{"compound": "O-covered Ir(111) (0.25 ML, fcc sites, 2×2)", "system": "Cl atom (bonded to Al, and to Ir of the surface) of intact adsorbed AlMe2Cl, coverage 0.98 per nm²", "method": "RPBE ΔSCF on r2SCAN+rVV10 geometries", "remark": "its lab check passed, but had no case like this; at best metastable, as a reacted form is lower", "chlorine 2p3/2 electron binding energy below the Fermi level after calibration against a single experimental peak [eV]": 198.26}
{"compound": "uncovered (110) face of tungsten", "system": "Cl atom (bonded to 3 W of the surface; one of 2 alike) of reacted AlCl3 (split into AlCl (on W) and 2 × Cl (on W)), coverage 0.88 per nm²", "method": "r2SCAN ΔSCF on r2SCAN+rVV10 geometries", "remark": "its lab check passed, but had no case like this; other products may be lower", "chlorine 2p3/2 electron binding energy below the Fermi level after calibration against a single experimental peak [eV]": 199.61}
{"compound": "(110) surface of molybdenum with a 2×1 superstructure of oxygen in threefold hollows at half-monolayer coverage", "system": "Cl atom (bonded to 3 Mo of the surface) of reacted SiH2Cl2 (split into ClH2Si (on O) and Cl (on Mo)), coverage 0.89 per nm²", "method": "RPBE ΔSCF on r2SCAN+rVV10 geometries", "remark": "its lab check passed, but had no case like this; other products may be lower", "chlorine 2p3/2 electron binding energy below the Fermi level after calibration against a single experimental peak [eV]": 199.12}
{"compound": "SiO2(101) (α-cristobalite, single SiOH: 4.9 nm⁻²)", "system": "Cl atom (in Cl4Mo; bonded to Mo; accepting 2 H bonds from O; one of 2 alike) of the adsorbed product of the step O-H* + MoCl5 → O-MoCl4* + HCl, coverage 0.61 per nm²", "method": "PBEsol ΔSCF on r2SCAN+rVV10 geometries", "remark": "its lab check passed, but had no case like this; the product may have lower forms", "Cl 2p3/2 binding energy (referenced to the vacuum level of the adsorbate-free surface, calibrated to one measured line) [eV]": 204.86}
{"compound": "clean NiSi(010) (Pnma setting, b the shortest axis)", "system": "Cl atom (in Cl4Si2; bonded to Si, and to Si of the surface) of reacted Si2Cl6 (split into Cl4Si2 (on Ni and Si) and 2 × Cl (on Si)), coverage 0.89 per nm²", "method": "r2SCAN ΔSCF on r2SCAN+rVV10 geometries", "remark": "its lab check passed, but had no case like this; the thin slab distorts; the surface is metastable, as it has a lower form; other products may be lower", "chlorine 2p3/2 electron binding energy below the Fermi level after calibration against a single experimental peak [eV]": 199.52}
{"compound": "bare Ru(0001)", "system": "Cl atom (in ClMoO2; bonded to Mo) of the adsorbed product of the step MoO2Cl2 → MoO2Cl* + Cl*, coverage 0.99 per nm²", "method": "r2SCAN ΔSCF on r2SCAN+rVV10 geometries", "remark": "its lab check passed, but had no case like this; the product may have lower forms", "chlorine 2p3/2 electron binding energy below the Fermi level after calibration against a single experimental peak [eV]": 198.44}
{"compound": "silicon (100) surface in the 2×1 reconstruction with one chlorine atom bonded to each dimer atom", "system": "surface Cl atom (bonded to Hf of the adsorbate; 2.7 Å above the adsorbate-free surface's top heavy atom) beside reacted HfBr4 (split into Br3ClHf (with Cl from the slab, with no bond to the surface) and Br (on Si)), coverage 0.85 per nm²", "method": "HSE06 ΔSCF on r2SCAN+rVV10 geometries", "remark": "its lab check passed, but had no case like this; other products may be lower", "Cl 2p3/2 binding energy (referenced to the vacuum level of the adsorbate-free surface, calibrated to one measured line) [eV]": 204.81}
{"compound": "fluorinated monoclinic HfO2(-111) surface (18.3 F/nm²)", "system": "Cl atom (bonded to Si, and to Hf of the surface) of intact adsorbed SiMe3Cl, coverage 0.76 per nm²", "method": "HSE06 ΔSCF on r2SCAN+rVV10 geometries", "remark": "its lab check passed, but had no case like this; the surface is metastable, as it has a lower form; a bond of the surface opens", "Cl 2p3/2 binding energy (referenced to the vacuum level of the adsorbate-free surface, calibrated to one measured line) [eV]": 206.86}